DFT results

With r2SCAN, we obtain for Mg3NiO4 (Pm-3m) a Λ<sub>50</sub> at 300 K (phonon BTE, r2SCAN) of 206.1 nm and a four-phonon contribution to the total scattering rate of heat-carrying phonons at 300 K (r2SCAN) of 5.79 %.

With r2SCAN, we obtain for KErTe<sub>2</sub> (#166) a κ<sub>L</sub> along a at 300 K (BTE, r2SCAN) of 3.29 W/(m·K), a b-axis lattice thermal conductivity at 300 K from the Boltzmann transport equation with r2SCAN of 3.29 W/(m·K), a lattice thermal conductivity κ<sub>L</sub> in the c direction at 300 K from the phonon BTE with the r2SCAN functional of 1.61 W/(m·K), a Λ<sub>50</sub> at 300 K (phonon BTE, r2SCAN) of 17.0 nm, a direction-averaged phonon thermal conductivity of the isotopically pure crystal at 300 K from the Boltzmann transport equation with r2SCAN of 2.78 W/(m·K) and a 4-phonon to total scattering rate ratio for heat-carrying modes (phonon BTE, r2SCAN, 300 K) of 13.5 %.

With r2SCAN, we obtain for ordered Zr<sub>0.8</sub>Ti<sub>0.2</sub>N (#87) a spectral width of the transparent region above the lowest plasmon frequency of 0.00 eV, a photon-energy span of the hyperbolic band of 0.00 eV, a CIELAB chroma of 18, a CIE L* of 93, an a* value of -2 and a b* color value (+ yellow, − blue) of 18.

With HSE06, we obtain for cubic barium stannate (#221) (temperature: 300) a highest principal lattice thermal conductivity at 300 K from the Peierls–Boltzmann equation with the HSE06 hybrid functional of 7.95 W/(m·K), an average lattice thermal conductivity without isotope scattering at 300 K from the Boltzmann transport equation using HSE06 of 8.03 W/(m·K), a four-phonon scattering fraction for heat-carrying phonons at 300 K (BTE, HSE06) of 14.0 %, a Λ<sub>50</sub> at 300 K (phonon BTE, HSE06) of 12.6 nm, a HSE06 lattice thermal conductivity in the a direction at 300 K from the phonon BTE of 7.95 W/(m·K) and a BTE-calculated LTC along the b axis at 300 K using HSE06 of 7.95 W/(m·K). Experimentally, it has a thermal conductivity of 9.7 W/(m K) (cubic, ceramic, 298 K).

With r2SCAN, we obtain for Ba<sub>3</sub>Sb<sub>2</sub>P (#189) (temperature: 600, carriers: electrons, doping: 19) a longitudinal modulus used as AMSET input of 54 GPa.

With HSE06+D3, we obtain for Rb2Sb4S7 (P-1) a net magnetization of 0.0 μB per atom.

With r2SCAN, we obtain for Ag<sub>2</sub>CrF<sub>8</sub> (#2) an atomic volume of 13 Å3/atom.

Calculations on Y<sub>2</sub>Co<sub>17</sub> (#166) with r2SCAN yield a net magnetization of 1.5 μB per atom. In the lab, it shows a saturation moment per atom of 1.42 μB (Th2Zn17 type).